A Cd atom occupying an Al lattice site (site 7 of 7) in Cu5Al11 [P4mm] (with 4.55% cadmium) was studied in DFT-PBEsol, where its D(E) averaged from about 0.4 eV below to about 0.4 eV above EF equals 0.340 states/eV per atom.
Within HISS, the neutral N vacancy (site 3 of 4) in Zr8CN7 [P4/mmm] (32-atom supercell) is found to have a D(E) averaged from about 0.4 eV below to about 0.4 eV above EF of 0.261 states/eV per atom.
Within BEEF-vdW, a Ti atom occupying a Mo lattice site in ordered W0.75Mo0.25Si2 [P4/mmm] (site fraction 1/4) is found to have a D(E) averaged from about 0.4 eV below to about 0.4 eV above EF of 0.180 states/eV per atom.
Within AM05, Pt2Ni3 [Pm] is found to have a D(E) averaged from about 0.4 eV below to about 0.4 eV above EF of 1.536 states/eV per atom, a spin polarization around the Fermi energy of -50.24 % and a maximum local spin moment of 0.770 μ_B.
Within TM, the neutral Zr vacancy in YZrSe3 [P-1] (30-atom supercell) is found to have a D(E) averaged from about 0.4 eV below to about 0.4 eV above EF of 0.285 states/eV per atom.
Within DFT-r2SCAN, a neutral Zn vacancy in CaAg2Zn2 [I4/mmm] (25-atom cell) is found to have a D(E) averaged from about 0.4 eV below to about 0.4 eV above EF of 0.428 states/eV per atom.
Within HSE12, a Fe atom occupying a Ru lattice site in Sc3RuAl2 [P4/mmm] (site fraction 1/4) is found to have a D(E) averaged from about 0.4 eV below to about 0.4 eV above EF of 0.242 states/eV per atom.
Within WC, Pb substituting for Ga (site 2 of 3) in Sr2PdZn3Ga4 [C222] (1 in 12) is found to have a D(E) averaged from about 0.4 eV below to about 0.4 eV above EF of 0.426 states/eV per atom.
Within PBEsol+SOC, MgPt7 [Fm-3m] is found to have a D(E) averaged from about 0.4 eV below to about 0.4 eV above EF of 0.989 states/eV per atom.
Within DFT-HSE06, Sc6In2O [Fm-3m] is found to have a D(E) averaged from about 0.4 eV below to about 0.4 eV above EF of 0.854 states/eV per atom.
Within DFT-PBEsol, a Fe atom occupying a Cu lattice site in CeCu2In [Fm-3m] (site fraction 1/16) is found to have a D(E) averaged from about 0.4 eV below to about 0.4 eV above EF of 1.930 states/eV per atom and a maximum local spin moment of 2.178 μ_B.
Fe2Mo [P63/mmc] was studied in DFT-PBEsol (remark: doubtful), where its D(E) averaged from about 0.4 eV below to about 0.4 eV above EF equals 1.215 states/eV per atom, its spin polarization around the Fermi energy equals 9.58 % and its maximum local spin moment equals 1.006 μ_B.